DFT results

Crystal	Space group	Functional	Conduction-band mass along the layers [m_0]	n-type DOS effective mass [m_0]	Electron effective density of states (Nc) at 300 K [cm^-3]	CB1–CB2 separation [eV]	Effective mass (holes) [m_0]	in-plane hole effective mass m*$_h$,∥ [m_0]
silicon disulfide	P2$_1$/c, no. 14	r2SCAN+rVV10	0.63	0.61	1.2e+19	0.81	2.1	1.6